DFT results

Q: What does HSE06 ΔSCF on r²SCAN+rVV10 geometries give for a C atom (bonded to 3 H and C) of intact adsorbed BuOH on amorphous HfO2 bearing 6.7 OH groups per square nanometer (θ = 0.84 nm⁻²) (remark: its lab check passed, but had no case like this; one small patch, and a learned potential made the glass)?
A: The C 1s XPS binding energy referred to the vacuum level of the surface before adsorption and calibrated to a single measured peak is 289.59 eV.

Q: What does transition-state theory on ωB97M-V//PBE0-D3(BJ) give for the gas-phase reaction Li(OMe) → LiH + HCHO (remark: not checked against measurements; the saddle lies below the separated products)?
A: The log10 of the high-pressure-limit unimolecular rate constant k∞ in s⁻¹ at 200 °C is -7.4, the log10 of the high-pressure-limit unimolecular rate constant k∞ in s⁻¹ at 300 °C is -3.1 and the log10 of the high-pressure-limit unimolecular rate constant k∞ in s⁻¹ at 400 °C is -0.1.

Q: What does r²SCAN + Boltzmann transport with a constant mean free path give for Ru8La3B6 in Fmmm, orthorhombic (structure optimized with r2SCAN, axes chosen so that c > b > a) (remark: this method missed its lab check; a component's sign depends on the scattering that is assumed; the bands' parts of the mean Hall coefficient nearly cancel, so unequal scattering could change even its sign)?
A: The weak-field ordinary Hall coefficient at 295 K with the magnetic field along the a axis is -0.810 ×10⁻¹⁰ m³/C, the ordinary low-field Hall coefficient RH for B ∥ b at 295 K (negative for electrons) is 2.02 ×10⁻¹⁰ m³/C, the ordinary weak-field Hall coefficient at 295 K with the field along the c axis (negative for electron-like carriers) is -0.708 ×10⁻¹⁰ m³/C and the ordinary RH at 295 K (low-field limit, directional average, negative if electron-like) is 0.167 ×10⁻¹⁰ m³/C.

Task: estimate the r²SCAN+rVV10 result for Sn_Te in free-standing monolayer 2H-MoTe2 (remark: such values missed their lab check).
Answer: charge-state transition level (-/2-) referenced to the VBM 1.47 eV, charge-state transition level (-/2-) under the CBM -0.30 eV and defect level ε(-1/-2) with respect to the vacuum level -3.60 eV

Task: estimate the r²SCAN ΔSCF result for Cl(P) in zinc-blende indium phosphide in F-43m, cubic (charge +2, atom: In with 3 P at 2.51 Å and 1 Cl at 2.87 Å, 2.9 Å from the defect) (remark: such values missed their lab check, which had only other elements; one k-point can split like atoms by about 0.3 eV).
Answer: In 3d XPS chemical shift relative to the defect-free host 1.03 eV, In 3d initial-state CLS vs. defect-free bulk 0.97 eV and final-state term of the In 3d CLS (referenced to the defect-free bulk) 0.06 eV

Q: What does PBE0-D3(BJ)//ωB97X-D3(BJ) give for the gas-phase ion-pair formation e⁻ + Se(OH)(OMe) → Se(OMe)⁺ + OH⁻ + e⁻ (remark: not checked against measurements)?
A: The thermochemical threshold Eth(0 K) is 9.91 eV.

Task: estimate the RPBE//rev-vdW-DF2 result for the reaction Rh(acac)(cod)* → Rh(cyclo[CH2CH2CHCHCH2CHCHCH])(acac)* + H* on Rh(111) precovered with 2.5 CH3 per nm² (1.57 nm² cell, acac: acetylacetonate, cod: 1,5-cyclooctadiene) (remark: the search may have missed a lower arrangement of the layer; any barrier to entering the layer is left out).
Answer: apparent activation energy relative to the gas-phase reactant 1.59 eV

Task: estimate the scalar-relativistic MP2 result for the isolated neutral Nb–Tl diatomic system (lowest potential curve found, separated-atom asymptote set to zero) (remark: not checked against measurements; less sure, as one determinant describes the pair poorly).
Answer: potential energy of interaction with the atoms 0.35 Å apart 11105.1 eV

Q: What does LC-ωPBE-D3(BJ)/SMD//B3LYP-D4 give for the hydrolysis of the Ge-H bond of Ge(SiH3)(OH)2-H (SiGe cluster model) in water (+3 explicit H2O, pure H2O, associative) (remark: this method missed its lab check)?
A: The Gibbs free energy of the reactant complex relative to the separated reactants at 25 °C is 12.2 kJ/mol, the relative Gibbs energy of the intermediate adduct (25 °C, separated reactants taken as zero) is 100.9 kJ/mol, the ΔG‡ of TS2 (Ge–H scission with H transfer, 25 °C) measured from the separated reactants is 145.3 kJ/mol and the Gibbs free energy change from the separated reactants to the product complex at 25 °C is -4.5 kJ/mol.

Q: What does DFT-PBEsol give for Zn(Al) in copper dialuminide in I4/mcm, tetragonal (remark: not checked against measurements)?
A: The defect formation energy relative to the lowest-energy Zn site at the Cu-rich limit where a native defect becomes spontaneous is 0.00 eV, the defect formation energy relative to the lowest-energy Zn site at the Al-rich limit where a native defect becomes spontaneous is 0.60 eV and the relative formation energy of Zn (most stable site = 0) at chemical potentials midway between the two limits is 0.00 eV.

Task: estimate the r²SCAN on r²SCAN+rVV10 geometries result for one CH4 molecule in hydrogenated amorphous silicon carbide (SiC:H) with 42% H (modelled as Si40C44H60) (at one cell's bottleneck, centred 1.55 Å from the nearest atom of the undisturbed glass, closest contact H to H 1.59 Å) (remark: not checked against measurements; the glass is a bond-switching model).
Answer: percolation barrier for permeation through the glass, measured from the free gas 1.91 eV and Ea for diffusion (highest transition state on the easiest route through the glass vs. the most stable site) 1.54 eV

Q: What does DFT (r2SCAN) give for the (H(i)–Al(Si)) defect complex in hafnium silicate in I41/amd, tetragonal (charge 0, C1 symmetry, local vibrational mode: the 3rd highest of 4, a bend or wag of H across its bond to O, in a phonon gap) (remark: its lab check passed, but had no case like this)?
A: The harmonic isotopic shift on replacing ¹⁶O with ¹⁸O at a site 0.98 Å from the defect's H is -5.3 cm^-1.

Q: What does r²SCAN ΔSCF on r²SCAN+rVV10 geometries give for a Cl atom (bonded to Mo, and to 2 Ru of the surface; one of 2 alike) of intact adsorbed MoOCl4 on bare RuAl(110) (coverage 1.00 per nm²) (remark: its lab check passed, but had no case like this; at best metastable, as a reacted form is lower)?
A: The Cl 2p3/2 core-level binding energy relative to EF (calibrated against one experimental peak) is 198.82 eV.

Q: What does DFT (r2SCAN) give for the O PKA in magnesium oxide in Fm-3m, cubic (184-atom simulation box at 0 K, one trajectory at recoil energy 35.7 eV, 6 bonded Mg neighbours, knock-on along [0.59 -0.85 -1] at 46° to the direction towards one of them, Mg atom 3.5 Å forward along the recoil axis and 0.8 Å off it) (remark: not checked against measurements)?
A: The total formation energy of the relaxed residual defects is 10.05 eV.

Q: What does RPBE on rescaled r²SCAN geometries give for a freestanding nanowire (growth direction [100], diameter 1.58 nm) of AlPt in P213, cubic (periodic Al33Pt33 cell of 66 atoms, current parallel to the wire, at 300 K) (remark: not checked against measurements; the k-mesh may miscount a channel)?
A: The ballistic electrical conductance for a chemical potential shift of -0.2 eV is 4.95 G₀, the ballistic electrical conductance for a chemical potential shift of -0.1 eV is 4.11 G₀, the ballistic electrical conductance for a chemical potential shift of +0.1 eV is 3.35 G₀ and the ballistic electrical conductance for a chemical potential shift of +0.2 eV is 4.60 G₀.

Q: What does DFT (LDA) give for wurtzite ZnO co-doped with Li (16.7% of cation sites) and B (16.7% of cation sites) (fully relaxed, single Zn32Li8B8O48 SQS) (remark: the same calculation in r2SCAN+rVV10 missed its lab check)?
A: The ion-clamped dielectric constant perpendicular to c is 3.98 and the electronic dielectric constant along [0001] is 4.09.

Q: What does r²SCAN+rVV10 give for the reaction O-HfI3* + H2S → O-HfI2(SH)* + HI (co-reactant's ligand exchange; following O-H* + HfI4 → O-HfI3* + HI; the grafted Hf is bonded to one O and one OH of the surface) on α-cristobalite SiO2(101) with 4.9 single Si-OH groups per nm² (1.63 nm² supercell)?
A: The net charge of the reacting Hf atom from Bader analysis of the transition state is 2.36 e, the net charge of the reacting I atom from Bader analysis of the transition state is -0.55 e, the net charge of the reacting S atom from Bader analysis of the transition state is -0.30 e and the net charge of the reacting H atom from Bader analysis of the transition state is 0.19 e.

Q: What does transition-state theory on HSE06-D3(BJ)//r²SCAN+rVV10 give for the reaction Mo(NtBu)2(NMe2)* + H2 → MoH(NtBu)(NHtBu)(NMe2)* on amorphous Si3N4 with 4.3 NH2 and 4.3 NH per nm², carrying the product of N-H* + Mo(NtBu)2(NMe2)2 → N-Mo(NtBu)2(NMe2)* + HNMe2 (10 Pa gas pressure, 2.33 nm² cell) (remark: not checked against measurements; its edge-sharing tetrahedra may be unusually reactive; one patch of a glass that a learned potential made; the product can fall back, so it assumes a further step that takes 1 s; the slab has a lower form; with estimated vibrations)?
A: The lg(r_net / s⁻¹) per site, competing pathways excluded, T = 150 °C is -14.6, the lg(r_net / s⁻¹) per site, competing pathways excluded, T = 250 °C is -14.1, the lg(r_net / s⁻¹) per site, competing pathways excluded, T = 350 °C is -13.7 and the lg(r_net / s⁻¹) per site, competing pathways excluded, T = 450 °C is -13.4.

Q: What does transition-state theory on r²SCAN-D4//PBE0-D3(BJ) give for the gas-phase reaction MoCpEt(CO)3 + NH3 → MoEt(NH2)(CO)3 + CpH (remark: not checked against measurements; the saddle lies below the separated products; the barrier from the reactants' complex may be much higher)?
A: The log10 k_eff (s⁻¹) per molecule at 100 Pa co-reactant pressure and 200 °C is -15.6, the log10 k_eff (s⁻¹) per molecule at 100 Pa co-reactant pressure and 300 °C is -12.4 and the log10 k_eff (s⁻¹) per molecule at 100 Pa co-reactant pressure and 400 °C is -10.2.

Task: estimate the DFT (r2SCAN) result for In2O3 (cubic, Ia-3) with a substitutional Ti content of 9.5×10²⁰/cm³ (3.12% of In lattice sites) (charge-neutral periodic doping, site bonded to 6 oxygen atoms, cell fixed to the undoped r2SCAN lattice, dopant site symmetry 2, no spin-orbit interaction) (remark: not checked against measurements; another form is close in energy, and other methods may prefer it).
Answer: EF − E_CBM of the pure host at equal electron concentration with a homogeneous compensating background charge 1.212 eV

Task: estimate the r²SCAN+rVV10 result for ZrO2 with the monoclinic P21/c structure and 6.25% cationic substitution by Si (-2% biaxial strain relative to the polar phase's (001) plane, lowest-energy orientation for this phase, one Zr30Si2O64 SQS cell) (remark: the monoclinic phase is strongly distorted).
Answer: mean Bader charge on Si atoms 3.30 e, mean Bader charge on Zr atoms 2.68 e and mean Bader charge on O atoms -1.36 e

Task: estimate the r²SCAN+rVV10 result for single Co atom on Se-deficient freestanding monolayer GaSe, one Se atom removed from the top surface (adsorbed from below) (remark: this method missed its lab check).
Answer: height above the mid-plane of the sheet -2.29 angstrom

Q: What does a collision-limit estimate on CCSD(T)//PBE0-D3(BJ) give for the gas-phase reaction AlMe2F → AlMeF + Me (remark: not checked against measurements)?
A: The upper-bound log10 k(p→∞) at 200 °C, with k in s⁻¹ is -20.6, the upper-bound log10 k(p→∞) at 300 °C, with k in s⁻¹ is -13.9 and the upper-bound log10 k(p→∞) at 400 °C, with k in s⁻¹ is -9.3.

Task: estimate the hybrid DFT (HSE06) result for La(Zr) in monoclinic zirconia in P21/c, monoclinic (charge 0, spin 1/2, about C1 symmetry, nucleus: Zr with 7 O at 2.01 to 2.34 Å, 2.12 Å from the atom with the most spin) (remark: a lower, rearranged state exists; the isotropic part lacks core polarization).
Answer: anisotropic component (A∥ − A_iso)/2 of the ⁹¹Zr hyperfine tensor -1.10 MHz

Task: estimate the DFT (r2SCAN) result for a regular O atom near the interface of amorphous HfO2 on amorphous InGa3Zn2O8 (1.4 Å into the amorphous InGa3Zn2O8 from interface 1, total charge +1, reaction: O-H → H on another O, sought towards the channel's middle) (remark: one path at one site in one model; an end point may not be fully relaxed; the products have a lower arrangement; only H's modes are counted; not checked against measurements).
Answer: ZPE correction to the forward barrier (H) -0.132 eV, ZPE correction to Ea,fwd with D in place of H -0.093 eV, ZPE correction to the reverse activation energy (H) -0.140 eV, zero-point correction to the reverse barrier with deuterium -0.099 eV, reaction ZPE change, products minus reactants, with ¹H 0.009 eV and reaction-energy shift from zero-point motion for ²H 0.006 eV

Q: What does DFT-PBEsol give for a 2-atom Pt cluster on bare TiN(111), ending in Ti (lowest form found, unreacted with the surface) (remark: the same calculation in r2SCAN+rVV10 missed its lab check; includes a change of the slab's own moment; the slab's magnetism may be an artefact)?
A: The cluster binding energy per atom vs. separated adatoms on the surface (positive = bound) is 0.04 eV, the energy to remove one atom from the cluster as an isolated adatom is 0.09 eV and the excess energy per atom relative to the bulk metal is -1.02 eV.

Q: What does RPBE on rescaled r²SCAN geometries give for nickel monoaluminide in Pm-3m, cubic?
A: The bulk N(EF) is 0.425 states/(eV atom).

Q: What does r²SCAN+rVV10 give for a surface Cl atom (bonded to Hf of the adsorbate; 0.9 Å below the adsorbate-free surface's top heavy atom) beside reacted Hf(OMe)4 (turned into C4H12Cl2HfO4 (with Cl2 from the slab, on Si)) on Si(100)-(2×1), with one Cl on each dimer atom (coverage 0.85 per nm²) (remark: other products may be lower)?
A: The Cl(surface)-Hf(adsorbate) bond distance is 2.50 angstrom.

Task: estimate the scalar-relativistic PBE0 result for an isolated pair of neutral Mg and Pd atoms (lowest electronic state found, classical scattering by the repulsive part of the potential, by centre-of-mass energy) (remark: not checked against measurements).
Answer: σMT(E = 100 eV) 3.56 Å², σMT(E = 300 eV) 2.13 Å², σMT(E = 1000 eV) 1.05 Å² and σMT(E = 3000 eV) 0.502 Å²

Q: What does r²SCAN+rVV10//rev-vdW-DF2 give for the SiH2N(CH3)2* → N(CH3)2* + SiH2* step on the Si-terminated ZrSi2(021) slab (bulk axes ordered c < a < b) (remark: not checked against measurements)?
A: The reaction energy E_rxn, non-interacting separate adsorbates is -0.72 eV.

Task: estimate the HSE06 on r²SCAN geometries result for an O atom (bonded to 1 In, 1 Ga and 1 Zn at 1.79 to 2.11 Å) in amorphous oxide with a metal composition of In:Ga:Zn = 1:1:4 (defect-free, melt-quenched sample 1) (remark: such values missed their lab check; a learned potential made the glass).
Answer: C_Q(¹⁷O) -4.88 MHz

Q: What does RPBE + harmonic transition-state theory on rescaled r²SCAN geometries and vibrations give for O migration by the interstitial mechanism in TiSi in Pnma (in the fastest direction, along [010]) (remark: not checked against measurements; most of the impurity would be trapped at vacancies, so a measured diffusivity would be lower)?
A: The log10 of the diffusion coefficient in m²/s at 100 °C is -15.0, the log10 of the diffusion coefficient in m²/s at 400 °C is -11.3, the log10 of the diffusion coefficient in m²/s at 800 °C is -9.6, the apparent activation energy of the diffusion coefficient at 400 °C is 0.61 eV and the log₁₀[D₀/(m² s⁻¹)] at 400 °C is -6.8.